At the DFT (r2SCAN) level, KNaTa2O6 (P4/mmm) shows a cohesive energy including spin-orbit coupling of 6.30 eV atom⁻¹.
At the r²SCAN+rVV10 level, AgAsSe2 (P3m1) shows a mean Bader atomic volume of silver of 23.4 Å3, a mean Bader atomic volume of arsenic of 23.0 Å3 and a mean Bader atomic volume of selenium of 29.9 Å3.